Simulation summary

crystal; space group; functional; remark; enthalpy of formation [eV/atom]; measured
cubic TiS2; Fd-3m; PBEsol; -; -1.35; TiS2 (hexagonal, P-3m1): formation enthalpy -407.1 kJ/mol, or -1.406 eV/atom (298 K)
K4Au4Se7S; Imm2; HSE06; -; -0.63; -
BaSrNi2O6; P-6m2; HSE06; -; -1.73; -
Rb2PdBr3I; Amm2; PBEsol; -; -1.26; -
SnSi3O8; P3; SevenNet-0 (machine-learned potential); -; -2.45; -
RhNiSi2; P4mm; LDA; doubtful: it includes the strain energy of another functional's geometry; -0.66; -
Hf3Au2CuAl3; P-62m; PBEsol; -; -0.53; -
Ru3CoRh2Al6; Cmmm; HSE06; -; -0.98; -
Pd6AgAlGa; Fmm2; vdW-DF-cx; doubtful: it includes the strain energy of another functional's geometry; -0.45; -
WRh5; P-62m; r2SCAN; -; -0.18; -
MnCu3Fe2Ge6; C2/m; PBEsol; -; -0.02; -
Co4Pt5Cu; P4/mmm; r2SCAN+rVV10; doubtful: it includes the strain energy of another functional's geometry; -0.15; -